Task: estimate the r2SCAN meta-GGA result for Rh₇Tl intermetallic (Fm3̄m, #225).
Answer: density of states within about 0.2 eV of the Fermi energy 1.080 states/eV per atom

Q: What does SG4 give for BiMg₆SbN (F4̄3m, #216) (+1% biaxial strain in the (001) plane)?
A: The density of states within about 0.2 eV of the Fermi energy is 0.397 states/eV per atom, the strain-induced change in total energy is 0.469 meV per atom and the mean in-plane normal stress in the tension-positive convention is 0.337 GPa.

Task: estimate the r2SCAN meta-GGA result for SnGeSe (P4/nmm, #129).
Answer: density of states within about 0.2 eV of the Fermi energy 0.300 states/eV per atom

Task: estimate the DFT (PBEsol) result for TaNbPd4 (Cmmm).
Answer: density of states within about 0.2 eV of the Fermi energy 0.615 states/eV per atom